First-principles data

aqueous Si-N scission with HF as the etching species (Si(CH3)2(NH2)-NHSiH3 cluster for SiCN), associative pathway, 3 additional explicit waters, etchant concentration 1 mol/L
functional: LC-ωPBE-D3(BJ)/SMD//B3LYP-D4
remark: this method missed its lab check; the change with temperature is unreliable; probably overstates the barrier, as another protonated group would leave first; ωB97M-V's Si-N barriers are far below those from measured etch rates
base-10 logarithm of the per-bond Eyring rate in s⁻¹ at 80 °C and an etchant concentration of 1 mol L⁻¹: 4.5

elementary step Si3H8* → SiH3SiH2SiH2* + H* on Si-terminated MoSi2(10-11) (hexagonal phase)
functional: harmonic transition-state theory on rev-vdW-DF2
remark: this method missed its lab check on barriers; the saddle has no imaginary mode on a rigid slab; the saddle is mainly another motion than the bond's breaking
log10 of the forward rate constant in s⁻¹ at 200 °C: 9.0
log10 of the forward rate constant in s⁻¹ at 300 °C: 9.5
log10 of the forward rate constant in s⁻¹ at 400 °C: 9.9
log10 of the reaction probability per gas-surface collision at 300 °C: -2.5

the reaction NbF5(g) + 9/2 SiH3N(CH3)2(g) → NbSi2(s) + 9/2 CH3NCH2(g) + 5/2 SiF2(g) + 9 H2(g)
functional: CCSD(T) with measured sublimation enthalpies and rev-vdW-DF2's formation energy of the solid
reaction enthalpy at 298 K: 4.89 eV

gaseous Co(PF3)3, name: tris(trifluorophosphine)cobalt
functional: B2GP-PLYP-D3(BJ)//ωB97X-D3(BJ)
remark: not checked against measurements; the double hybrid and the other functionals disagree; spin-contaminated
EA_v: 4.05 eV
adiabatic electron affinity: 5.00 eV
E(neutral) − E(anion) at the anion's equilibrium geometry: 5.77 eV

HF-induced splitting of Sn(OH)2F-OSn(OH)3 (SnO2 model cluster) at its Sn–O bond with H3O⁺ as co-reactant under aqueous conditions, +3 explicit H2O, 1 M etchant in already associated form, alternative to the lowest route found, entering ligand binds the metal first
functional: LC-ωPBE-D3(BJ)/SMD//B3LYP-D4
remark: this method missed its lab check; the vibrations don't confirm a saddle; the metal has fewer neighbors than in many solids, so may react far more easily than its film; the metal may hold too few waters; ωB97M-V's barriers on metals are below measured ones; forms with a further bridge, which can be much lower, were left out
Gibbs energy of activation at 25 °C taken as the largest increase from the reactants or any preceding minimum: 69.5 kJ mol⁻¹

amorphous mixed oxide of indium, gallium and zinc in the atomic proportions 1:1:4, O atom (bonded to 1 In and 3 Zn; 3.14 Å from the defect) at interstitial H (charge -1; as H on metal; nearest metals In at 1.8 Å, In at 2.0 Å, Zn at 3.0 Å, Zn at 3.0 Å and Zn at 3.2 Å)
functional: r²SCAN
remark: not checked against measurements; a learned potential made the glass; usually not the lowest form at this charge; includes a lasting rearrangement of the glass; without the cell's charged background, about 0.2 eV higher per unit of positive charge; with the core hole its sign may differ
initial-state O 1s core-level binding energy shift relative to the O average in the defect-free film: -0.35 eV
initial-state O 1s core-level shift (CLS) from the same atom's binding energy in the pristine structure: -0.28 eV

bcc tantalum, substitutional iridium dopant
functional: r²SCAN
remark: the same calculation in PBEsol missed its lab check
trace of the relaxation volume tensor: -5.6 Å3
slope of the defect formation energy versus biaxial strain in the (110) plane (tensile positive): 67 meV/%
slope of defect formation energy vs. axial tensile strain, uniaxial stress in the [100] direction: 17 meV/%

amorphous SiO2 surface with OH at an areal density of 4.1 nm⁻², Si atom (in H2ISi; bonded to 2 H and I, and to O of the surface) of the adsorbed product of the step O-H* + SiH2I2 → O-SiH2I* + HI, surface concentration Γ = 0.69 nm⁻²
functional: r2SCAN on r2SCAN+rVV10 geometries
remark: one small patch, and a learned potential made the glass; the surface is metastable, as it has a lower form; the product may have lower forms
Bader effective charge of silicon in the ground state: 2.69 e
final-state partial charge on Si from Bader analysis, including the charge of the core hole: 1.85 e
gain in QTAIM electron population of the adsorbate due to the core hole (exaggerates the charge transfer): 0.23

gas-phase dissociation Nb(OMe)3⁺ → Nb(OMe)2⁺ + OCH3
functional: ωB97M-V//ωB97X-D3(BJ)
remark: not checked against measurements
energy of dissociation at 0 K: 4.94 eV

reaction Ru(dmbd)(CO)* → Ru(dmbd)* + CO* on Al-terminated RuAl(100), dmbd: 2,3-dimethylbutadiene
functional: RPBE//rev-vdW-DF2
activation barrier relative to the adsorbed reactant: 2.02 eV

initially unpassivated copper (111) surface with oxygen adsorbed to an areal density of 9.1 atoms/nm², 0.66 nm² slab cell
functional: r2SCAN+rVV10
remark: a rebuilt layer, which a real surface needn't reach; from a provisional projection
⟨ICOHP⟩ of O–Cu bonds for an added O atom bound to 4 Cu with at least one of them over 0.6 Å higher than itself: -2.31 eV
average ICOBI(O–Cu) (added O bound to 4 Cu, one or more of which sit over 0.6 Å above it): 0.29

amorphous InGaZnO4 (cooled at 3 K/ps), Ga atom (bonded to 4 O; to 5 O without the defect; 3.41 Å from the defect) at interstitial H (charge -1; as H on metal; nearest metals Zn at 1.6 Å, In at 1.8 Å, In at 3.4 Å, In at 3.4 Å and Zn at 3.4 Å)
functional: r²SCAN
remark: such values missed their lab check; a learned potential made the glass; usually not the lowest form at this charge; includes a lasting rearrangement of the glass
C_Q (e²qQ/h) of ⁷¹Ga: 19.2 MHz
EFG asymmetry parameter η: 0.35

wurtzite gallium nitride [P6_3mc, no. 186], iron-on-gallium substitution, charge -1, spin 2, about Cs symmetry, nucleus: Ga with 4 N at 1.90 to 1.97 Å, 3.18 Å from the atom with the most spin
functional: HSE06
remark: the isotropic part lacks core polarization
⁶⁹Ga isotropic hyperfine coupling: 8.37 MHz
⁶⁹Ga anisotropic hyperfine parameter b (A∥ = a + 2b): 0.71 MHz

ZnSe [F-43m], 90° Shockley partial, Burgers vector 1/6⟨112⟩, line along ⟨110⟩, glide plane (111), lowest core structure found, dipole array with cores 19 Å apart
functional: dielectric-dependent r2SCAN hybrid on r2SCAN geometries
remark: not checked against measurements; a split core, whose energy depends on the cell
total energy per unit length of dislocation line, E_core + E_el + E_SF, Se/Zn core average: 0.524 eV/Å

bixbyite indium oxide, interstitial iron atom, q = +2, spin state 2S = 4
functional: HSE06
remark: rough, as it relaxed to another structure than r2SCAN's; that move may be an artifact of one k-point
Fe–O distance to the 3 nearest O neighbors: 2.04 Å
distance from Fe to each of its 4th through 6th closest O neighbors: 2.42 Å
d(Fe–In) to the closest In atom: 2.52 Å

vanadium on W's site beside C on S's site in free-standing monolayer 2H-WS2
functional: HSE06
remark: such sites, shapes and spins missed their lab check
total spin magnetization for charge state +1: 2 μB
nearest-neighbour V–C distance in charge state +1: 1.96 Å
q_Bader(V), charge state +1: 1.48 e
nearest-neighbour C–V distance in charge state +1: 1.96 Å
q_Bader(C), charge state +1: -0.98 e
total spin magnetization for charge state 0: 1 μB

Si2 on Al-terminated θ-CuAl2(001)
functional: RPBE//rev-vdW-DF2
remark: the same calculation in rev-vdW-DF2 missed its lab check; some starts fell apart, so it may be short-lived
formation energy referenced to gas-phase SiH4 and H2: -0.04 eV

4H-SiC(11-20) with H on all other sites, reaction Br* + H* → HBr(g) (recombinative desorption) at two bonded surface atoms (Si-Br and C-H), in-plane supercell area 1.07 nm²
functional: r2SCAN+rVV10
ZPE contribution to the reaction energy, taken to the separated products: -0.18 eV

unsupported 7-cation-layer HfO2 (100) slab cleaved from the monoclinic P21/c phase, clean slab
functional: r2SCAN+rVV10
remark: not checked against measurements
effective coordination number (ECoN) of cation layer 1 from the higher-vacuum-level surface: 5.3
effective coordination number (ECoN) of cation layer 2 from the higher-vacuum-level surface: 6.7
effective coordination number (ECoN) of cation layer 3 from the higher-vacuum-level surface: 6.8
effective coordination number (ECoN) of cation layer 4 from the higher-vacuum-level surface: 6.8
effective coordination number (ECoN) of cation layer 5 from the higher-vacuum-level surface: 6.8
effective coordination number (ECoN) of cation layer 6 from the higher-vacuum-level surface: 6.8

clean TiN(100), surface N atom (bonded to 5 Ti, and to Ga of the adsorbate; 0.1 Å above the adsorbate-free surface's top heavy atom) beside intact adsorbed GaEt3, surface concentration Γ = 0.86 nm⁻²
functional: r2SCAN on r2SCAN+rVV10 geometries
Bader effective charge of nitrogen in the ground state: -1.80 e
final-state partial charge on N from Bader analysis, including the charge of the core hole: -1.50 e

cubic diamond (carbon), substitutional antimony dopant, neutral charge state with 1 unpaired electron
functional: PBEsol (partly with r2SCAN force constants) + T-matrix
remark: not checked against measurements; leaves out scattering by the defect's spin or reorientation; rough, as its electronic state depends on the k-points; the force constants are rough; sensitive to a small gap between the defect's levels
resonance frequency for phonon scattering: 5.8 THz

(111)-oriented CoSi2 with a bare surface ending in the atomic planes Si, Co, Si, surface Co atom (bonded to 7 Si, and to In of the adsorbate; 0.5 Å below the adsorbate-free surface's top heavy atom) beside intact adsorbed InCl3, surface concentration Γ = 0.91 nm⁻²
functional: r2SCAN+rVV10
remark: at best metastable, as a reacted form is lower
smallest bonded Co–Si distance: 2.29 Å
largest bonded Co–Si distance: 2.37 Å
distance from surface Co to the bonded In atom of the adsorbate: 2.51 Å

Si substituting for one Al atom in the first layer of the Al(111) surface
functional: RPBE on rescaled rev-vdW-DF2 geometries
remark: the same calculation in rev-vdW-DF2 missed its lab check on pure metals
substitutional energy of Si at the Al site (μ_Si and μ_Al from the pure solids): 0.38 eV
solute segregation energy (zero at the corresponding site 4.7 Å deep, negative where this site is more stable): -0.10 eV

gas-phase dissociation C4F10⁻ (much stretched) → CF3CFCF2CF3 + F⁻, parent molecule: decafluorobutane
functional: ωB97M-V//ωB97X-D3(BJ)
remark: not checked against measurements
energy of dissociation at 0 K: 1.61 eV

reaction Al(hfac)(CH3)2* → Al(hfac)(CH3)* + CH3* on Ru(0001), hfac: hexafluoroacetylacetonate
functional: r2SCAN+rVV10//rev-vdW-DF2
remark: this method puts whole depositions too far uphill
reaction energy with each species adsorbed separately: -0.84 eV

the asymmetric 45.0° grain boundary (4 -4 1)/(-1 -14 10) (Σ99) in bcc Mo
functional: LAK + Landauer transport
remark: the same calculation in r2SCAN missed its lab check
specific resistance: 0.994 fΩ m²
mean electron reflectance with the (4 -4 1) grain as the incident side: 52.9 %
mean electron reflectance with the (-1 -14 10) grain as the incident side: 53.2 %
Landauer conductance per unit area: 0.5338 ×10¹⁵ S/m²

AlMo3 [Pm-3n, no. 223], freestanding 0.46 nm (111) film, 7 atomic layers, Al-terminated on both sides, T = 300 K, transport along [1-21]
functional: RPBE on rescaled r2SCAN geometries
remark: not checked against measurements
ballistic conductance per width G/W at -0.2 eV relative to the Fermi level: 1.12 G₀/nm
ballistic conductance per width G/W at -0.1 eV relative to the Fermi level: 1.93 G₀/nm
ballistic conductance per width G/W at +0.1 eV relative to the Fermi level: 2.29 G₀/nm
ballistic conductance per width G/W at +0.2 eV relative to the Fermi level: 2.40 G₀/nm

gas-phase reaction CaCl2 → CaCl + Cl
functional: PBE0-D3(BJ)
R(Ca-Cl_LG) in the reactant, LG = leaving group: 2.451 Å
total Wiberg-Mayer bond order to the leaving ligand: 0.36
compliance-based force constant of the bond that breaks: 149 N/m
net Bader charge on the leaving group in the reactant: -0.82 e
electronic dissociation energy to unrelaxed fragments: 480 kJ mol⁻¹

Ti-substituted Hf0.5Zr0.5O2 (monoclinic, P21/c) with a Ti cation fraction of 6.25%, on a (111) polar-phase template at 0% epitaxial strain, in its own energetically favored orientation, one Hf15Zr15Ti2O64 quasirandom configuration
functional: r2SCAN+rVV10
remark: not checked against measurements; the monoclinic phase is strongly distorted
calculated bandgap (counting any defect levels): 3.72 eV

H interstitial in amorphous In-Zn-O (In:Zn = 1:5), averaged over sites
functional: r²SCAN
remark: a learned potential made the glass; not checked against measurements; the RPA puts such levels lower in energy; some of its traps are shallow in r2SCAN, and may ionise in a larger cell
transition level ε(+/−) measured down from the CBM: -1.02 eV
energy of the conduction band minimum relative to the (+1/-1) transition level, after any downhill hop at each charge: -1.02 eV

H_i in a-In-Ga-Zn-O (In:Ga:Zn = 1:1:2), E_F at the CBM, referenced to ½H2
functional: DD-PBE0
remark: a learned potential made the glass; the activation energy is too high, to judge by measurements
sample-to-sample σ of the lowest-site formation energy plus long-range migration barrier, q = +1: 0.07 eV

w-AlN:Dy with Dy at 4.17% of cation sites, zero external stress, random alloy modelled by one Al46Dy2N48 SQS
functional: r²SCAN
remark: the same calculation in r2SCAN+rVV10 missed its lab check
electromechanical coupling coefficient k_t²: 7.0 %